1. amorphous HfO$_2$ film surface with an areal OH density of 6.7/nm², reaction O-[C3H9Si]* + InMe3 → O-InMe2* + [C3H9Si]Me (InMe3 = trimethylindium) at a full inhibitor layer of (dimethylamino)trimethylsilane (bound by SiMe3(NMe2) + H* → SiC3H9* + C2H7N; 2.5 per nm²), 1.19 nm² cell, gas at 10 Pa: transition-state theory on rev-vdW-DF2//r²SCAN+rVV10 (remark: not checked against measurements; from a constrained structure, not a true saddle; one patch of a glass that a learned potential made; with estimated vibrations) log10 of the rate constant from the adsorbed state in s⁻¹ at 250 °C -2.6
2. amorphous Al2O3 with 7.2 OH per nm², reaction ZnEt2 → ZnEt* + Et* (ZnEt2 = diethylzinc), 1.11 nm² cell, gas at 10 Pa: transition-state theory on rev-vdW-DF2//r²SCAN+rVV10 (remark: this method missed its lab check on sticking probabilities; an approximate top, which may be no true saddle; one patch of a glass that a learned potential made; other bonds change too; the slab has a lower form; with estimated vibrations) log10 of the rate constant from the adsorbed state in s⁻¹ at 250 °C 1.6
3. clean TiN(100), reaction Y(MeCp)3 → Y(MeCp)2* + MeCp* (Y(MeCp)3 = tris(methylcyclopentadienyl)yttrium) at a full inhibitor layer of butanethiol (bound by BuSH → C4H9S* + ½ H2; 5.6 per nm²), 1.78 nm² cell, gas at 10 Pa: transition-state theory on optB88-vdW//r²SCAN+rVV10 (remark: not checked against measurements; a structure isn't fully relaxed; a surface atom is drawn up, over an unknown barrier; from a constrained structure, not a true saddle; its electronic state is in doubt; the reference layer relaxed to a lower form; with estimated vibrations) log10 of the rate constant from the adsorbed state in s⁻¹ at 250 °C -66.8
4. native oxide of Co metal (wurtzite CoO(0001) model, 5.7 bridging OH groups per nm²), reaction MoO2Cl2 → MoO2Cl* + Cl* at a full inhibitor layer of butanethiol (bound by BuSH + OH* → C4H9S* + H2O; 5.7 per nm²), less one molecule per cell,, 1.40 nm² cell, gas at 10 Pa: transition-state theory on HSE06-D3(BJ)//r²SCAN+rVV10 (remark: not checked against measurements; from a constrained structure, not a true saddle; the top may be a constrained point on the way into the layer; with estimated vibrations) log10 of the rate constant from the adsorbed state in s⁻¹ at 400 °C 7.4
5. bare W(110), reaction AlEt3 → C6H14Al* + H* (by C-H scission; AlEt3 = triethylaluminium) at a full inhibitor layer of aniline (bound by aniline → C6H6N* + ½ H2; 2.7 per nm²), 1.48 nm² cell, gas at 10 Pa: transition-state theory on optB88-vdW//r²SCAN+rVV10 (remark: not checked against measurements; an unconfirmed saddle; the inhibitors move aside, over an unknown barrier; with estimated vibrations) log10 of the rate constant from the adsorbed state in s⁻¹ at 250 °C -3.6
6. methylated amorphous SiO$_2$ with 2.8 × 10¹⁴ Si-CH$_3$/cm² and 1.4 × 10¹⁴ OH/cm² (SiOCH model), reaction O-H* + AlH3(NMe3) → O-AlH2(NMe3)* + H2 (AlH3(NMe3) = trihydrido(trimethylamine)aluminium) at a full inhibitor layer of (dimethylamino)trimethylsilane (bound by SiMe3(NMe2) + H* → SiC3H9* + C2H7N; 0.7 per nm²), 1.45 nm² cell, gas at 10 Pa: transition-state theory on ωB97M-V//r²SCAN+rVV10 (remark: not checked against measurements; one patch of a glass that a learned potential made; the slab may have a lower form; with estimated vibrations) log10 of the rate constant from the adsorbed state in s⁻¹ at 250 °C -2.4
7. pristine Ru(0001), reaction imidazole → N2C3H3* + H* (by N-H scission), 1.01 nm² cell, gas at 10 Pa: transition-state theory on rev-vdW-DF2//r²SCAN+rVV10 (remark: this method missed its lab check on sticking probabilities; with estimated vibrations) log10 of the rate constant from the adsorbed state in s⁻¹ at 250 °C 7.6
8. pristine Cu(111), reaction Ru(PhEt)(Et-chd) → Ru(PhEt)* + Et-chd* (Ru(PhEt)(Et-chd) = (1-ethyl-1,4-cyclohexadiene)(ethylbenzene)ruthenium) at a full inhibitor layer of pyridine (bound by pyridine → C5H4N* + ½ H2; 4.7 per nm²), 1.48 nm² cell, gas at 10 Pa: transition-state theory on rev-vdW-DF2//r²SCAN+rVV10 (remark: not checked against measurements; a surface atom is drawn up, over an unknown barrier; from a constrained structure, not a true saddle; its electronic state is in doubt; with estimated vibrations) log10 of the rate constant from the adsorbed state in s⁻¹ at 250 °C -21.2
9. amorphous Si3N4 with 4.3 NH2 and 4.3 NH per nm², reaction Ru(tmm)(CO)3 → Ru(tmm)(CO)2* + CO (Ru(tmm)(CO)3 = tricarbonyl(trimethylenemethane)ruthenium) at a full inhibitor layer of octylphosphonic acid (bound by OctPO3H2 + NH2* → PC8H18O3* + NH3; 4.3 per nm²), less one molecule per cell,, 1.16 nm² cell, gas at 10 Pa: transition-state theory on ωB97M-V//r²SCAN+rVV10 (remark: not checked against measurements; a lower path may exist; a structure isn't fully relaxed; energies may be too low, as the slab itself rearranged; from a constrained structure, not a true saddle; its edge-sharing tetrahedra may be unusually reactive; one patch of a glass that a learned potential made; the reference layer relaxed to a lower form; the slab has a lower form; with estimated vibrations) log10 of the rate constant from the adsorbed state in s⁻¹ at 250 °C -49.6
10. bare Mo(110), reaction [C5H7O2]* + Ru(tmm)(CO)3 → [C5H7O2]Ru(tmm)(CO)2* + CO (Ru(tmm)(CO)3 = tricarbonyl(trimethylenemethane)ruthenium) at a full inhibitor layer of acetylacetone (enol) (bound by Hacac → C5H7O2* + ½ H2; 3.3 per nm²), less one molecule per cell,, 1.54 nm² cell, gas at 10 Pa: transition-state theory on rev-vdW-DF2//r²SCAN+rVV10 (remark: not checked against measurements; from a constrained structure, not a true saddle; the constraint may raise the top; with estimated vibrations) log10 of the rate constant from the adsorbed state in s⁻¹ at 250 °C 0.4
11. pristine Pt(111), reaction Ru(tmm)(CO)3 → C7H5O3Ru* + H* (by C-H scission; Ru(tmm)(CO)3 = tricarbonyl(trimethylenemethane)ruthenium) at a full inhibitor layer of acetic acid (bound by AcOH → C2H3O2* + ½ H2; 7.2 per nm²), 1.67 nm² cell, gas at 10 Pa: transition-state theory on r²SCAN+rVV10 (remark: not checked against measurements; a structure isn't fully relaxed; an inhibitor lifts off the surface, over an unknown barrier; from a constrained structure, not a true saddle; includes a rearrangement of the surface; other bonds change too; the inhibitors move aside, over an unknown barrier; with estimated vibrations) log10 of the rate constant from the adsorbed state in s⁻¹ at 250 °C -24.1
12. amorphous MoO$_3$ slab with a surface OH density of 4.1 per nm², modeling the native oxide on molybdenum, reaction [C2H3O2]* + Ru(tmm)(CO)3 → [C2H3O2]Ru(tmm)(CO)2* + CO (Ru(tmm)(CO)3 = tricarbonyl(trimethylenemethane)ruthenium) at a full inhibitor layer of acetic acid (bound by AcOH + OH* → C2H3O2* + H2O; 4.1 per nm²), 1.46 nm² cell, gas at 10 Pa: transition-state theory on HSE06-D3(BJ)//r²SCAN+rVV10 (remark: not checked against measurements; a structure isn't fully relaxed; from a constrained structure, not a true saddle; one patch of a glass that a learned potential made; the reference layer relaxed to a lower form; with estimated vibrations) log10 of the rate constant from the adsorbed state in s⁻¹ at 250 °C -6.6